With r2SCAN, we obtain for a GaN channel with an a-Al₀.₅La₀.₅O₀.₉₁N₀.₃₉ dielectric (remark: a learned potential made the glass) a volumetric mass density of the gate dielectric of 4.84 g/cm^3 and an electronic dielectric constant of the gate insulator of 4.09.
Calculations on a GaN channel with an a-Al₀.₉B₀.₁O₀.₆N₀.₆ dielectric with r2SCAN (remark: a learned potential made the glass) yield a volumetric mass density of the gate dielectric of 2.80 g/cm^3 and an electronic dielectric constant of the gate insulator of 3.37.
With r2SCAN, we obtain for a 4H-SiC channel with an a-Ta₀.₇La₀.₃O₂.₂ dielectric (remark: a learned potential made the glass) a volumetric mass density of the gate dielectric of 7.26 g/cm^3 and an electronic dielectric constant of the gate insulator of 4.11.
With r2SCAN, we obtain for a GaN channel with an a-Ti₀.₈Nb₀.₂O₂.₁ dielectric (remark: a learned potential made the glass) a volumetric mass density of the gate dielectric of 3.52 g/cm^3 and an electronic dielectric constant of the gate insulator of 4.63.
Calculations on a GaN channel with an a-Al₂Si₂O₇ dielectric with r2SCAN (remark: a learned potential made the glass) yield a volumetric mass density of the gate dielectric of 2.38 g/cm^3 and an electronic dielectric constant of the gate insulator of 2.26.
Calculations on a GaN channel with an a-Al₀.₈Y₀.₂O₁.₅ dielectric with r2SCAN (remark: a learned potential made the glass) yield a volumetric mass density of the gate dielectric of 3.51 g/cm^3 and an electronic dielectric constant of the gate insulator of 2.94.
With r2SCAN, we obtain for a 4H-SiC channel with an a-Ta₀.₈La₀.₂O₂.₃ dielectric (remark: a learned potential made the glass) a volumetric mass density of the gate dielectric of 6.93 g/cm^3 and an electronic dielectric constant of the gate insulator of 4.00.
Calculations on a GaN channel with an a-Be₂Ga₂O₅ dielectric with r2SCAN (remark: a learned potential made the glass) yield a volumetric mass density of the gate dielectric of 3.87 g/cm^3 and an electronic dielectric constant of the gate insulator of 2.96.
With r2SCAN, we obtain for a GaN channel with an a-Al₀.₆Ti₀.₄O₁.₇ dielectric (remark: a learned potential made the glass) a volumetric mass density of the gate dielectric of 3.10 g/cm^3 and an electronic dielectric constant of the gate insulator of 3.41.
Calculations on a 4H-SiC channel with an a-Hf₀.₆Ga₀.₄O₁.₈ dielectric with r2SCAN (remark: a learned potential made the glass) yield a volumetric mass density of the gate dielectric of 7.43 g/cm^3 and an electronic dielectric constant of the gate insulator of 3.79.
With r2SCAN, we obtain for amorphous PrYO3 on 4H-SiC (remark: a learned potential made the glass) a volumetric mass density of the gate dielectric of 5.57 g/cm^3 and an electronic dielectric constant of the gate insulator of 3.92.
With r2SCAN, we obtain for amorphous Ba0.8Be0.2O1 on 4H-SiC (remark: a learned potential made the glass) a volumetric mass density of the gate dielectric of 4.88 g/cm^3 and an electronic dielectric constant of the gate insulator of 3.43.
With r2SCAN, we obtain for amorphous HfO2 on 4H-SiC (remark: a learned potential made the glass) a volumetric mass density of the gate dielectric of 8.91 g/cm^3 and an electronic dielectric constant of the gate insulator of 4.13.
Calculations on a GaN channel with an a-Al₀.₅Ge₀.₅O₁.₅N₀.₁₇ dielectric with r2SCAN (remark: a learned potential made the glass) yield a volumetric mass density of the gate dielectric of 3.36 g/cm^3 and an electronic dielectric constant of the gate insulator of 2.73.
With r2SCAN, we obtain for a 4H-SiC channel with an a-Sc₀.₈Ti₀.₂O₁.₆ dielectric (remark: a learned potential made the glass) a volumetric mass density of the gate dielectric of 3.59 g/cm^3 and an electronic dielectric constant of the gate insulator of 4.29.
Calculations on a GaN channel with an a-Zr₀.₇Al₀.₃O₁.₈₅ dielectric with r2SCAN (remark: a learned potential made the glass) yield a volumetric mass density of the gate dielectric of 4.71 g/cm^3 and an electronic dielectric constant of the gate insulator of 4.06.